DFT results

Ba2ZrTiO6 (Fm-3m) (uniaxially strained by -0.75% along [111]) was studied in MACE-MPA-0 (machine-learned potential), where its strain-induced change in total energy equals 0.578 meV per atom and its uniaxial tensile stress (negative in compression) equals -1.737 GPa. MgCu2SiSeTe3 (Cm) was studied in LDA (remark: doubtful: it includes the strain energy of another functional's geometry), where its E_form equals -0.27 eV per atom. Within PBEsol, ScBSe3 (R-3c) is found to have a min. optical phonon freq. at Γ (imag. as negative) of 38.61 cm⁻¹, an average high-frequency dielectric constant of 9.584, a directionally averaged lattice thermal conductivity κL at 300 K of 2.474 W/m·K, a κL (⊥ c, 300 K) of 2.356 W/m·K, a lattice thermal conductivity parallel to c (300 K) of 2.711 W/m·K and a mean κ_lat of the monoisotopic crystal at T = 300 K of 2.512 W/m·K. Within r²SCAN, MnNiO2 (Cmmm) (constrained to the MgNiO2 lattice) is found to have a net magnetization of 1.21 Bohr magnetons per atom. Within r²SCAN, YScInGaN4 (Pm) is found to have an E_form of -0.96 eV per atom. Within r2SCAN+SOC, V3P (Pm-3n) is found to have a mean atomic volume of 12.2 Å³/atom. Cu2AuIn (P4/mmm) was studied in r²SCAN, where its density of states within about 0.2 eV of the Fermi energy equals 0.256 states/eV per atom, its average band velocity magnitude at EF equals 12.05 10⁵ m/s, its orientationally averaged unscreened plasma frequency equals 8.658 eV, its ħω_p,ab equals 8.727 eV, its Drude ħω_p (c-axis component) equals 8.517 eV and its direction-averaged ρλ equals 8.431 10⁻¹⁶ Ω m². Within PET-OMat-S (machine-learned potential), wurtzite-derived Mg2SbN3 is found to have a directionally averaged lattice thermal conductivity κL at 300 K of 35.08 W/m·K and a mean κ_lat of the monoisotopic crystal at T = 300 K of 36.35 W/m·K.